DFT results

crystal	system	functional	remark	result
cubic La2O3(110) deposited on orthorhombic InI(001)	-	r²SCAN+rVV10 with HSE06 band edges	-	valence offset (film less substrate) -2.37 eV; conduction offset (film less substrate) 1.13 eV
Fm-3m PaN(100) on I4/mmm CaO2(001)	-	r²SCAN+rVV10 with HSE06 band edges	this method failed a lab check: a barrier's change between two metals on one substrate	electron barrier 3.02 eV; hole barrier 2.09 eV
tetragonal MoO2(101) on monoclinic GdTaO4(001)	-	r²SCAN+rVV10	-	shortest distance across 2.10 Å; interface dipole -0.26 eV
tetragonal Si3Ge(112) [diamond structure (110)] deposited on cubic SiGe(110)	-	r²SCAN+rVV10 with HSE06 band edges	not checked against measurements	valence offset (film less substrate) -0.21 eV; conduction offset (film less substrate) -0.39 eV
R-3c Ga2O3(0001) on Fm-3m Ag(111)	-	r²SCAN+rVV10	an idealized interface; this method failed its lab check	inverse interface capacitance with frozen ions -1.8 m²/F; added equivalent oxide thickness with frozen ions -0.6 Å
amorphous Ta0.6B0.4O2.1/4H-SiC interface	-	r²SCAN with hybrid band edges	a learned potential made the glass	hole barrier 2.637 eV
Pmmn TaNi3(100) on R3m InGaZnO4(11-20)	-	r²SCAN+rVV10 with HSE06 band edges	this method failed a lab check: a barrier's change between two metals on one substrate	electron barrier -0.02 eV; hole barrier 3.01 eV
Nb3In contact to AlN(000-1)	-	r²SCAN with HSE06 band edges	this method failed its lab check	electron barrier 1.89 eV; hole barrier 3.72 eV
La3In contact to diamond(111)	-	r2SCAN	-	interface energy 2.41 J/m²
Fd-3m LiGa(110) on I41/amd HfSiO4(100)	-	r²SCAN+rVV10	-	shortest distance across 1.85 Å; interface dipole 0.12 eV
TiAl contact to Ga2AsSb(001)	-	r²SCAN with HSE06 band edges	this method failed a lab check: a barrier's change between two contacts on one III–V crystal; this method failed a lab check: a barrier's change between two nitrides or other such compounds on Si or Ge	electron barrier 0.13 eV; hole barrier 0.28 eV
hexagonal Os(0001)/monoclinic Nb2O5(100) stack	-	r²SCAN+rVV10 with HSE06 band edges	this method failed a lab check: a barrier's change between two metals on one substrate	electron barrier 1.08 eV; hole barrier 3.03 eV
LaOs2 contact to Si(110)	-	r2SCAN	-	interface energy -1.12 J/m²
cubic Na(100)/rhombohedral CuGaO2(01-12) stack	-	r²SCAN+rVV10 with HSE06 band edges	this method failed a lab check: a barrier's change between two metals on one substrate	electron barrier 0.22 eV; hole barrier 2.22 eV
CoSi2(110)/Si(110) interface with Ge substituted for Si	1.59·10¹⁴ at./cm²	HSE06	the contact is strongly strained; an idealized interface; the same calculation in r2SCAN failed its lab check	energy relative to the main interface site (in place of Si, in the interior of Si) 0.01 eV; energy relative to the main interface site (in place of Si, in the third atomic layer of Si) 0.00 eV; energy relative to the main interface site (in place of Si, in the second atomic layer of Si) 0.00 eV; energy relative to the main interface site (in place of Si, in the interior of CoSi2) 0.61 eV
junction between Si and Si0.65625Ge0.34375 on a (110) Si substrate	-	HSE06 + SOC	-	electron barrier from the first layer into the second 0.084 eV; hole barrier from the first layer into the second -0.376 eV; theoretical first layer's gap 1.123 eV; theoretical second layer's gap 0.831 eV
I-42m Cu2HgSiTe4(001) on P-3m1 BaMg2P2(10-11)	-	r²SCAN+rVV10 with HSE06 band edges	-	valence offset (film less substrate) 0.21 eV; conduction offset (film less substrate) -0.85 eV
tetragonal Ti5Te4(110) on cubic BN(110)	-	r²SCAN+rVV10	-	shortest distance across 2.19 Å; interface dipole -0.66 eV
BaWO4(001)–Re(0001) interface	-	r²SCAN+rVV10	-	spacing 1.81 Å
amorphous SiO2/predominantly crystalline HfO2 with an oxide layer of 75% zirconium and 25% niobium	-	r²SCAN with HSE06's opening	a learned potential made the glass	theoretical slab gap 4.557 eV
amorphous Ti0.7Nb0.3O1.56N0.39/GaN interface	-	r²SCAN with hybrid band edges	a learned potential made the glass; this method failed a lab check: barrier for electrons	electron barrier 0.273 eV
VAu2 contact to 4H-SiC(0001)	-	r2SCAN	-	interface energy 1.32 J/m²
Immm Sr2PdO3(001) on P63/mmc GaS(0001)	-	r²SCAN+rVV10	-	work of separation 0.36 J/m²; shortest distance across 3.10 Å; interface dipole -0.78 eV
cubic TmAu(111) on trigonal SrMg2As2(0001)	-	r²SCAN+rVV10	-	shortest distance across 2.64 Å; interface dipole -0.13 eV
junction between Ba0.5Pb0.5Zr0.5Sn0.5O3 and La0.5Y0.5Sc0.75In0.25O3 on a (001) Ba0.5Pb0.5Zr0.5Sn0.5O3 substrate	-	a dielectric-dependent hybrid + SOC	this method failed a lab check: barrier for electrons	electron barrier from the first layer into the second 1.467 eV
cubic MgPd(110)/cubic Ag2MoO4(110) stack	-	r²SCAN+rVV10 with HSE06 band edges	this method failed a lab check: a barrier's change between two metals on one substrate	electron barrier 1.16 eV; hole barrier 2.34 eV
junction between InAs0.75P0.25 and InAs0.3125P0.6875 on a (001) In0.75Al0.25As substrate	-	HSE06 + SOC	-	electron barrier from the first layer into the second 0.201 eV; hole barrier from the first layer into the second 0.204 eV; theoretical first layer's gap 0.555 eV; theoretical second layer's gap 0.960 eV
AuTi/amorphous HfSiO4 interface	-	r2SCAN	a learned potential made the glass; this method failed a lab check: effective work function on HfO₂	effective work function 4.112 eV
Pd2Ge contact to diamond(111)	-	r²SCAN with HSE06 band edges	this method failed its lab check	electron barrier 4.13 eV; hole barrier 1.17 eV
amorphous SiO2/predominantly crystalline HfO2 with an oxide layer of 75% praseodymium and 25% barium	-	r²SCAN with HSE06's opening	a learned potential made the glass; 4f levels left out	theoretical slab gap 4.862 eV
HfC(001)–Au(001) interface	-	r²SCAN+rVV10	-	work of separation 1.95 J/m²; work of adhesion (at most twice the metal's surface energy) 1.95 J/m²; contact angle 66 degrees; spacing 2.39 Å
amorphous Hf0.8Be0.2O1.8 on 4H-SiC	-	r2SCAN	a learned potential made the glass	insulator density 8.361 g/cm³; insulator's optical permittivity 3.982